Simulation summary

Co2NbGa in Fm-3m, (110) surface by r2SCAN meta-GGA -> electron work function 4.44 eV
tetragonal Li₂Rh₂ZnAl₂Si(001) surface in P4̄m2, tetragonal by r2SCAN meta-GGA -> electron work function 3.48 eV
orthorhombic HoErWB₆(041) surface in Pbam, orthorhombic by r2SCAN+rVV10 -> electron work function 3.79 eV
tetragonal ScTi₈N₉(001) surface in I4/mmm, tetragonal by r2SCAN meta-GGA -> electron work function 2.64 eV
monoclinic Co₂PtGe₄As₂(010) surface in P2₁/c, monoclinic by r2SCAN meta-GGA -> electron work function 4.68 eV
tetragonal TiVGa₆(101) surface in P4/mmm, tetragonal by r2SCAN+rVV10 -> electron work function 4.48 eV
La2Au5Ge3 in Ibam, (130) surface by r2SCAN meta-GGA -> electron work function 4.14 eV
rhombohedral AcPaC₂(101̄4) surface in R3̄m, rhombohedral by r2SCAN+rVV10 -> electron work function 2.64 eV
cubic HfTi₃Ru₄(100) surface in Im3̄m, cubic by r2SCAN meta-GGA -> electron work function 3.23 eV
hexagonal CsTi₂TaS₆(112̄0) surface in P6₃/mcm, hexagonal by r2SCAN meta-GGA -> electron work function 4.53 eV
Ba6Ti4Nb4O19 in Fmm2, (100) surface by r2SCAN meta-GGA -> electron work function 0.85 eV
tetragonal NbIr₂(001) surface in P4/mcc, tetragonal by r2SCAN+rVV10 -> electron work function 4.79 eV